First-principles data

Crystal; Space group; Case; Method; Surface energy γ [J m⁻²]
monoclinic Sc6GaTe3S2; C2/m, #12; (10-1)-oriented surface; r²SCAN+rVV10; 0.73
triclinic BiNiVO5; P-1, #2; (100)-oriented surface; r²SCAN+U; 0.51
triclinic Ga3Rh(NO2)4(NO3)16; P1, #1; (100)-oriented surface; r²SCAN+rVV10; 0.19
tetragonal Fe5AlSi4; P4/mmm, #123; (112)-oriented surface, spin-paired calculation; r²SCAN; 2.63